Compound	Symmetry	Functional	ε′(633 nm)	Imaginary part of the dielectric constant at a wavelength of 633 nm
hexagonal Ru$_6$ScAs$_4$	P$\bar{6}$m2, hexagonal	DFT (r2SCAN)	5.3	25
tetragonal Pt$_4$Ni$_3$Fe	I4/mmm, tetragonal	DFT (r2SCAN)	-9.8	28
tetragonal Ta$_2$YSi$_2$	I4/mmm, tetragonal	DFT (r2SCAN)	4.9	24
tetragonal TaSb$_2$	I4/mcm, tetragonal	DFT (r2SCAN)	13	24
orthorhombic LaCaGe$_3$	Cmcm, orthorhombic	DFT (r2SCAN)	-2.9	14
Hf2V3Pt	R-3m	DFT (r2SCAN)	-6.4	32
orthorhombic Zr$_2$HfSc$_5$	Pbam, orthorhombic	DFT (r2SCAN)	-4.2	15
rhombohedral ZnAg$_4$Mg$_2$Ca	R$\bar{3}$m, rhombohedral	DFT (r2SCAN)	-15	9.9
Dy5Ge3C	P63/mcm	DFT (r2SCAN)	7.0	13
tetragonal Sn$_2$Pt$_2$Sr	P4/nmm, tetragonal	DFT (r2SCAN)	-9.9	14
orthorhombic Rh$_3$La$_2$	Fdd2, orthorhombic	DFT (r2SCAN)	2.4	26
cubic RhCo$_4$Hf	F$\bar{4}$3m, cubic	DFT (r2SCAN)	-6.4	20
SrLaMnO4	I4mm	r2SCAN+U	2.9	4.0
tetragonal Mn$_5$Nb$_4$Hf	P4/mmm, tetragonal	DFT (r2SCAN)	18	43
monoclinic Y$_6$P$_5$F	C2/m, monoclinic	DFT (r2SCAN)	7.6	3.0
monoclinic BiAg$_5$S$_6$	C2/m, monoclinic	DFT (r2SCAN)	-0.98	6.6
tetragonal Zn$_6$AuTi	P4/mmm, tetragonal	DFT (r2SCAN)	1.4	29
orthorhombic ZnPdMg$_2$	Cmcm, orthorhombic	DFT (r2SCAN)	-15	15
Nb14ZnSn	P4/mmm	DFT (r2SCAN)	-8.4	27
hexagonal Pd$_5$Y$_3$	P$\bar{6}$2m, hexagonal	DFT (r2SCAN)	0.62	17
monoclinic Mo$_6$WNb$_2$	C2/m, monoclinic	DFT (r2SCAN)	-2.0	29
Sc3Hf4N8	C2/m	DFT (r2SCAN)	6.0	1.0
orthorhombic Pt$_2$Ca$_3$P$_3$	Cmcm, orthorhombic	DFT (r2SCAN)	7.5	9.3
orthorhombic Au$_2$Pt$_2$Sr$_3$Ge$_4$	Immm, orthorhombic	DFT (r2SCAN)	-4.2	9.9